* intermetallic AgCuZn2 (space group Pmmn): PET-OMat-S (machine-learned potential) isotropic shear modulus μ (Hill approximation) 18.52 GPa, VRH Young's modulus 52.22 GPa, max. Γ phonon freq. (computed cell) 201.3 cm^-1, isotropic Poisson ratio (VRH) 0.410, longitudinal acoustic velocity (polycrystalline average) 3.764 km s⁻¹, aggregate shear-wave velocity V_S 1.468 km s⁻¹
* cesium yttrium lutetium sulfide (Cs2YLuS4) (space group P-3m1): PBEsol isotropic shear modulus μ (Hill approximation) 27.99 GPa, VRH Young's modulus 69.92 GPa, elastic constant C11 82.27 GPa, elastic constant C12 27.37 GPa, elastic constant C13 26.19 GPa
* silver lithium strontium phosphide (Ag2Li2SrP2) (space group R-3m): PBEsol isotropic shear modulus μ (Hill approximation) 34.59 GPa, VRH Young's modulus 87.42 GPa, elastic constant C11 117.8 GPa, elastic constant C12 35.62 GPa, elastic constant C13 30.68 GPa
* ordered GaTe0.25Se0.75 (space group Pm): PET-OMAD-S+D3(BJ) (machine-learned potential) isotropic shear modulus μ (Hill approximation) 20.93 GPa, VRH Young's modulus 52.63 GPa, max. Γ phonon freq. (computed cell) 300.4 cm^-1, energy relative to the composition-weighted average of GaSe and GaTe in their R3m forms 15.97 meV/atom, isotropic Poisson ratio (VRH) 0.257
* HfTi3P4 (space group Pm-3m): PET-OMAD-S (machine-learned potential) isotropic shear modulus μ (Hill approximation) 74.76 GPa, VRH Young's modulus 192.3 GPa, elastic constant C11 344.9 GPa, elastic constant C12 52.40 GPa, elastic constant C44 46.02 GPa, isotropic Poisson ratio (VRH) 0.286
* Hg3Zn3SeTe5 (space group P3m1): PET-MAD-S 1.6 (machine-learned potential) isotropic shear modulus μ (Hill approximation) 17.24 GPa, VRH Young's modulus 45.72 GPa, elastic constant C11 64.38 GPa, elastic constant C12 32.98 GPa, elastic constant C13 28.27 GPa, elastic constant C33 88.06 GPa
* Li2ZnSnSTe3 (space group Cm): PET-OMat-S (machine-learned potential) isotropic shear modulus μ (Hill approximation) 14.21 GPa, VRH Young's modulus 36.80 GPa, isotropic Poisson ratio (VRH) 0.294, longitudinal acoustic velocity (polycrystalline average) 3.331 km s⁻¹, aggregate shear-wave velocity V_S 1.798 km s⁻¹, θ_D^el 194.6 K
* barium indium oxide (Ba2In2O5) (space group P4/mmm): LDA isotropic shear modulus μ (Hill approximation) 33.77 GPa, VRH Young's modulus 92.28 GPa, elastic constant C11 179.9 GPa, elastic constant C12 164.9 GPa, elastic constant C13 65.91 GPa
* ordered Rb0.2Cs0.4K0.4F (space group C2/m): PET-MAD-S 1.6 (machine-learned potential) isotropic shear modulus μ (Hill approximation) 13.28 GPa, VRH Young's modulus 34.45 GPa, max. Γ phonon freq. (computed cell) 251.2 cm^-1, energy relative to the composition-weighted average of RbK4F5 and RbCs4F5 in their C2/m forms 16.20 meV/atom, isotropic Poisson ratio (VRH) 0.297, longitudinal acoustic velocity (polycrystalline average) 3.462 km s⁻¹
* intermetallic VRh (space group Cmcm): MACE-MPA-0 (machine-learned potential) isotropic shear modulus μ (Hill approximation) 81.52 GPa, VRH Young's modulus 215.1 GPa, isotropic Poisson ratio (VRH) 0.320, longitudinal acoustic velocity (polycrystalline average) 5.749 km s⁻¹, aggregate shear-wave velocity V_S 2.961 km s⁻¹, θ_D^el 412.2 K
* intermetallic IrPtCuAl (space group F-43m): MACE-MPA-0 (machine-learned potential) isotropic shear modulus μ (Hill approximation) 56.61 GPa, VRH Young's modulus 156.6 GPa, elastic constant C11 250.2 GPa, elastic constant C12 209.6 GPa, elastic constant C44 109.0 GPa, isotropic Poisson ratio (VRH) 0.383
* Al2InB2N5 (space group Imm2): PBEsol isotropic shear modulus μ (Hill approximation) 131.2 GPa, VRH Young's modulus 330.9 GPa, isotropic Poisson ratio (VRH) 0.261, longitudinal acoustic velocity (polycrystalline average) 9.274 km s⁻¹, aggregate shear-wave velocity V_S 5.276 km s⁻¹
* GaAl4As5 (space group Cm): GFN1-xTB (tight binding) isotropic shear modulus μ (Hill approximation) 28.28 GPa, VRH Young's modulus 74.05 GPa, isotropic Poisson ratio (VRH) 0.309, Vickers hardness (empirical model) 4.271 GPa, longitudinal acoustic velocity (polycrystalline average) 4.970 km s⁻¹, aggregate shear-wave velocity V_S 2.613 km s⁻¹
* SiC (space group Pnnm): r²SCAN isotropic shear modulus μ (Hill approximation) 174.5 GPa, VRH Young's modulus 409.9 GPa, isotropic Poisson ratio (VRH) 0.175, Vickers hardness (empirical model) 26.35 GPa, longitudinal acoustic velocity (polycrystalline average) 12.01 km s⁻¹; vs experiment: SiC (4H, P63mc): Poisson's ratio 0.14 (single crystal, 298 K); SiC (hexagonal, P63mc): Young's modulus 448 GPa; SiC (phase not stated): shear modulus 186 GPa, longitudinal speed of sound 12.18 km/s (ceramic, SiC-B grade, density 3.23 g/cm3); SiC (α, P63mc): Vickers hardness 2400 kgf/mm² (pressureless-sintered dense commercial ceramic)
* strontium calcium zinc phosphide (Sr2CaZn2P4) (space group C2/m): MACE-MPA-0 (machine-learned potential) isotropic shear modulus μ (Hill approximation) 33.10 GPa, VRH Young's modulus 83.19 GPa, max. Γ phonon freq. (computed cell) 346.5 cm^-1, energy relative to the composition-weighted average of Sr3Zn2P4 and Ca3Zn2P4 in their C2/m forms -8.078 meV/atom, isotropic Poisson ratio (VRH) 0.257, longitudinal acoustic velocity (polycrystalline average) 5.094 km s⁻¹
* ordered Cd0.75Zn0.25Se0.25Te0.75 (space group Pmm2): Stillinger-Weber (force field) isotropic shear modulus μ (Hill approximation) 22.14 GPa, VRH Young's modulus 57.49 GPa, isotropic Poisson ratio (VRH) 0.298, longitudinal acoustic velocity (polycrystalline average) 3.641 km s⁻¹, aggregate shear-wave velocity V_S 1.952 km s⁻¹, θ_D^el 206.9 K